Simulation summary

| formula | space group | case | theory | remark | result |
|---|---|---|---|---|---|
| amorphous In-Ga-Zn oxide (In:Ga:Zn = 1:1:2) | - | Ga atom (neighbours O at 1.87, 1.87 and 1.87 Å; nearest metal Ga at 2.90 Å; 1.61 Å from the defect) with the most spin in its sphere at an O vacancy (charge +1; the missing O was bonded to 2 Ga and 1 Zn; nearest metals Ga at 1.6 Å, Ga at 2.0 Å, Zn at 2.3 Å, Zn at 3.5 Å and Ga at 3.6 Å) | r2SCAN | not checked against measurements; a learned potential made the glass; this method's Ga and In couplings were 30 to 70% too small in two measured radicals; the isotropic part lacks core polarization; this form is never the stable one in HSE06 | isotropic ⁶⁹Ga hyperfine coupling 1762 MHz; principal ⁶⁹Ga hyperfine value (smallest in size) 1693 MHz; principal ⁶⁹Ga hyperfine value (middle in size) 1694 MHz; principal ⁶⁹Ga hyperfine value (largest in size) 1899 MHz |
| isolated neutral F–Cu atom pair | - | lowest-energy electronic solution found, vs. two non-interacting atoms | scalar-relativistic MP2 | not checked against measurements | interaction energy (0.15 Å apart) 8903.4 eV; interaction energy (0.2 Å apart) 5045.9 eV; interaction energy (0.25 Å apart) 3159.2 eV; interaction energy (0.3 Å apart) 2131.5 eV; interaction energy (0.35 Å apart) 1451.8 eV; interaction energy (0.4 Å apart) 990.4 eV |
| amorphous InGaZnO4 of low density (4.75 g/cm³) | - | O atom (neighbours In at 2.07 Å (which has 5 O), In at 2.09 Å (4 O), In at 2.17 Å (5 O); 2.3 Å from the defect) at an O vacancy (charge +1; the missing O was bonded to 3 In; nearest metals In at 1.8 Å, In at 2.0 Å, In at 2.2 Å, Zn at 3.2 Å and Zn at 3.4 Å) | r2SCAN | a learned potential made the glass; this form is never the stable one in HSE06 | net s spin on the atom (in its PAW sphere) 0.005 electrons; net p spin on the atom (in its PAW sphere) 0.077 electrons |
| diamond cubic Si | Fd-3m | Ge on Si's site next to interstitial N, charge -1, C1 symmetry, atom: the defect's N, with 2 Si as neighbours | r2SCAN | - | bond angle Si-N-Si 141 degrees |
| the reaction CH3N(C)CH2* → CH3N(C)CH* + H* on Rh(111) | - | - | RPBE//rev-vdW-DF2 | not checked against measurements | reaction energy (each species adsorbed separately) 0.06 eV |
| a rearranged form of fluorinated monoclinic HfO2(-111), with F, after replacing 4.6 O per nm² by 2 F each | - | 1.31 nm² cell | rev-vdW-DF2//r²SCAN+rVV10 | a rebuilt layer, which a real surface needn't reach | shift of the vacuum level from the unmodified surface (against the potential deep in the slab) -0.30 eV |
| wurtzite aluminium nitride | - | As interstitial (As_i), defects of charge -1 at 1×10²⁰ cm⁻³, no scattering by free electrons or holes, mean over crystal directions | r²SCAN + T-matrix and Boltzmann transport | this method missed its lab check on dopants that give free carriers; the defect's scattering is probably a little low; rough, as an atom is too loosely held to be harmonic | lattice thermal conductivity at 300 K (with only the defect's force-constant change, as if it had no mass) 81.3 W/(m K) |
| Si3N4 (amorphous, 4.3 NH2 + 4.3 NH per nm²) | - | N atom (bonded to 2 C and Sn; one of 3 alike) of intact adsorbed Sn(NMe2)4, coverage 0.86 × 10¹⁴ cm⁻² | HSE06 ΔSCF on r²SCAN+rVV10 geometries | its lab check passed, but had no case like this; one small patch, and a learned potential made the glass; the surface is metastable, as it has a lower form; partly dissociated, with a bond stretched by over 18%; a bond of the surface opens | core-level N 1s binding energy (from the vacuum level of the adsorbate-free surface, calibrated to one measured line) 402.52 eV; core-level N 1s binding-energy shift (relative to the substrate's own line) 1.45 eV |
| anatase TiO2 with 2 Ga for Ti and 1 O vacancy in 8 formula units | - | lowest arrangement found, stress-free, space group C2/m, the ideal anatase cell's axes a ≤ b | r²SCAN+rVV10 | not checked against measurements; the anatase cell is probably only metastable | lattice constant a 3.590 Å; lattice constant b 3.835 Å; lattice constant c 10.115 Å; volume per formula unit 34.65 Å³; largest deviation of a cell angle from 90° 5.5 degrees |
| atomic fluorine on the bare Mo(110) surface | - | coverage of 0.89 × 10¹⁴ cm⁻² | RPA@PBEsol//r²SCAN+rVV10 | not checked against measurements | adsorption energy (negative if bound) -4.41 eV |
| *Al(N(CH3)2)3I → *Al(N(CH3)2)3 + *I on γ-TiAl(110) (Al-terminated) | - | - | rev-vdW-DF2 | this method missed its lab check | activation barrier from the adsorbed reactant 0.84 eV |
| reaction Ru(dmbd)(CO)3* → Ru(CH3C(CH)C(CH2)CH3)(CO)3* + H* on Ru(10-15) | - | dmbd: 2,3-dimethylbutadiene | harmonic transition-state theory on optB88-vdW//rev-vdW-DF2 | the same calculation in rev-vdW-DF2 missed its lab check on barriers; it probably has a faster way to split | log10 of the forward rate constant in s⁻¹ (200 °C) 2.2; log10 of the forward rate constant in s⁻¹ (300 °C) 4.2; log10 of the forward rate constant in s⁻¹ (400 °C) 5.7; log10 of the backward rate constant in s⁻¹ (300 °C, per site at unit coverages) -12.5; log10 of the reaction probability per collision from the gas (300 °C) 0.0 |
| amorphous Si2N2O | - | one Ar atom, at one cell's lowest site, centred 2.67 Å from the nearest atom of the undisturbed glass, closest contact Ar to O 2.79 Å, at rest | r²SCAN+rVV10 | a learned potential made the glass | harmonic wavenumber of the guest with the glass held still (highest mode) 160 cm-1; harmonic wavenumber of the guest with the glass held still (2nd highest mode) 140 cm-1; harmonic wavenumber of the guest with the glass held still (3rd highest mode) 100 cm-1 |
| reaction Mo(N(CH3)2)4* + H* → Mo(N(CH3)2)3* + HN(CH3)2* on Si-terminated Mo3Si(110) | - | - | optB88-vdW//rev-vdW-DF2 | this method puts whole depositions too far uphill; an adsorbed state has a lower form, perhaps behind a barrier | reaction energy (each species adsorbed separately) -3.35 eV |
| amorphous 5:1:3 indium-gallium-zinc oxide | - | O atom (bonded to 2 In and 2 Zn; 2.70 Å from the defect) at an O vacancy (charge +2; the missing O was bonded to 4 In; nearest metals In at 2.1 Å, In at 2.4 Å, In at 2.5 Å, In at 2.6 Å and Zn at 3.7 Å) | r2SCAN | such values missed their lab check; a learned potential made the glass | quadrupole coupling C_Q of ¹⁷O -3.23 MHz; field-gradient asymmetry η 0.35 |
| interstitial O2 in amorphous InGaZnO_x (In:Ga:Zn = 3:1:1) | - | charge -1, as a superoxide ion, with O bonded to In at 2.32 Å, In at 2.33 Å, and O bonded to In at 2.46 Å | r2SCAN | a learned potential made the glass | O-O bond length 1.315 Å; highest harmonic wavenumber of the defect's atoms, with the host held 1202 cm-1; mean Bader charge of that O -0.40 e |
| 4H-SiC | P63mc | N on C's site next to interstitial N, 4H polytype, charge +1, spin 1/2, on the quasi-cubic site of C, about Cs symmetry, nucleus: C with 4 Si at 1.86 to 1.89 Å, 2.83 Å from the atom with the most spin, mean of 2 alike | HSE06 | - | principal ¹³C hyperfine value (smallest in size) 11.8 MHz; principal ¹³C hyperfine value (middle in size) 12.0 MHz; principal ¹³C hyperfine value (largest in size) 20.0 MHz; core-polarization part of the isotropic ¹³C hyperfine coupling -2.30 MHz |
| aqueous [CrF2(H2O)3] | - | square pyramidal, quintet | ωB97M-V/SMD//B3LYP-D4 with no outer waters | - | intrinsic atomic orbital charge on Cr 1.26 e; mean intrinsic atomic orbital charge per F ligand -0.78 e; mean intrinsic atomic orbital charge per water ligand 0.10 e; intrinsic atomic orbital charge on the most positive H 0.434 e; spin population on Cr 3.86 |
| ditantalum carbide (Ta2C) | P-3m1, #164 | Mo-on-Ta substitution (Mo_Ta) | r2SCAN | not checked against measurements | solution energy (against bulk Mo and bulk Ta) 0.96 eV |
| electron-induced dipolar dissociation of gaseous FeOBr into O⁻ and FeBr⁺ | - | - | CCSD(T)//ωB97X-D3(BJ) | not checked against measurements; some of this molecule's thresholds have a large triples correction | thermochemical threshold energy at 0 K 11.34 eV |
| vacancy of B beside a vacancy of N in free-standing monolayer h-BN | - | - | HSE06 | such sites, shapes and spins missed their lab check | net spin moment (charge +1) 1 μB; net spin moment (charge 0) 0.0 μB; net spin moment (charge -1) 1 μB; net spin moment (charge -2) 0.0 μB |
| AlClI⁻(g) → AlCl⁻(g) + I(g) | - | - | ωB97M-V//ωB97X-D3(BJ) | not checked against measurements | dissociation energy at 0 K 3.94 eV |
| bixbyite diindium trioxide | - | N-on-O substitution (N_O), charge +3, spin 1, about C1 symmetry, nucleus: In with 5 O at 2.06 to 2.37 Å and 1 N at 2.32 Å, 2.32 Å from the atom with the most spin | HSE06 | - | quadrupole coupling eQVzz/h of ¹¹⁵In 481 MHz; field-gradient asymmetry η 0.19; net spin on the atom (in its Voronoi cell) 0.013 electrons; net s spin on the atom (in its PAW sphere) -0.003 electrons; net p spin on the atom (in its PAW sphere) -0.002 electrons; net d spin on the atom (in its PAW sphere) 0.011 electrons |
| In_Mo defect in a free-standing 2H-MoTe2 monolayer | - | - | dielectric-dependent range-separated hybrid r²SCAN | such values missed their lab check | transition level above valence band (+1/0) 0.19 eV; transition level below conduction band (+1/0) 1.71 eV; transition level relative to the vacuum level (+1/0) -5.21 eV; transition level above valence band (0/-1) 1.12 eV; transition level below conduction band (0/-1) 0.79 eV; transition level relative to the vacuum level (0/-1) -4.28 eV |
| scandium trialuminide (Al3Sc) | Pm-3m, #221 | mode I cleavage on (100), L12 structure, cut between atomic planes 2.04 Å apart, with Al and Sc outermost on one side and Al on the other | r2SCAN | not checked against measurements | relaxed work of separation (both faces together, in the 1×1 cell) 2.89 J/m²; rigid work of separation (both faces together, unrelaxed) 2.92 J/m²; peak traction (in rigid separation) 21.7 GPa; opening at the peak traction 0.67 Å; rigid work of separation per broken bond 0.38 eV |
| wurtzite AlN with 4.17% B on the cation sublattice | - | zero pressure, single Al46B2N48 SQS realization, lowest switching path found with all atoms free to move independently, 48 f.u. | r2SCAN | not checked against measurements | switching barrier 83.6 meV per formula unit |
| CH3NCH* → CH3* + HCN* on Si/Ti-terminated Ti5Si3(0001) | - | - | harmonic transition-state theory on RPBE//rev-vdW-DF2 | its magnetic state may differ from rev-vdW-DF2's; the program warned about an electronic state | log10 of the forward rate constant in s⁻¹ (200 °C) 3.2; log10 of the forward rate constant in s⁻¹ (300 °C) 5.2; log10 of the forward rate constant in s⁻¹ (400 °C) 6.5; log10 of the backward rate constant in s⁻¹ (300 °C, per site at unit coverages) -9.8 |
| amorphous 1:2:1 indium-gallium-zinc oxide | - | O atom (neighbours Ga at 1.87 Å (which has 5 O), Zn at 1.92 Å (4 O), In at 2.04 Å (5 O); 2.71 Å from the defect) at an O vacancy (charge 0; the missing O was bonded to 1 In and 2 Ga; nearest metals In at 1.6 Å, Ga at 1.7 Å, Ga at 2.1 Å, Ga at 3.5 Å and Ga at 3.7 Å) | LAK with a full core hole on r²SCAN geometries | such values missed their lab check; a learned potential made the glass | shift of the onset of the O K-edge absorption (relative to the same atom without the defect) -0.81 eV; shift of the centroid of the O K-edge absorption (relative to the same atom without the defect) 0.76 eV |
| Si4O5N2 on Si(001) | - | O atom (bonded to 2 Si at 1.63 to 1.65 Å with an angle of 120°; 5.2 Å from the defect's centre; 1.9 Å into the Si from the interface) at interstitial H (charge 0; spin moment 1 μB; 0.4 Å into the Si from the interface) in a stack | r²SCAN ΔSCF on HSE06 geometries | atoms' shifts narrowly missed their lab check; one small model of the interface; the mean of any spin-split line | core-level O 1s binding-energy shift (relative to the same atom without the defect) 0.01 eV |
| wurtzite GaN with 16.7% B on the cation sublattice | - | (0001) film, ε_xx = ε_yy = 0%, single SQS cell (Ga40B8N48) | r2SCAN | not checked against measurements | longitudinal sound speed along c at open circuit 8.20 km/s |
| Rh7B3 | P6_3mc, #186 | r2SCAN-optimized geometry | PBEsol | - | mean Fermi velocity 1.69 ×10⁵ m/s |
| gas-phase ion-pair formation e⁻ + Ti(OiPr)3 → Ti(OiPr)2⁺ + OiPr⁻ + e⁻ | - | - | PBE0-D3(BJ)//ωB97X-D3(BJ) | not checked against measurements | thermochemical threshold energy at 0 K 9.07 eV |